DFT results

formula	case	method	remark	isotropic ⁶⁹Ga hyperfine coupling a [MHz]	axial ⁶⁹Ga hyperfine coupling b (A∥ = a + 2b) [MHz]
AsGa	O_{As}-Si_{As} associate, charge -1, spin 1/2, about C1 symmetry, nucleus: Ga with 4 As at 2.44 to 2.46 Å, 4.03 Å from the atom with the most spin	PBEsol on HSE06 geometries	this charge is never the stable one; the isotropic part lacks core polarization	134	4.57
beta-Ga2O3	Li_{Ga}-V_{O} associate, charge +2, spin 1, on the Ga site with 4 O at a mean 1.84 Å and the O site with 3 Ga at a mean 1.91 Å, about Cs symmetry, nucleus: Ga with 6 O at 1.94 to 2.12 Å, 3.45 Å from the atom with the most spin, mean of 2 alike	PBEsol on HSE06 geometries	the isotropic part lacks core polarization	-8.89	0.17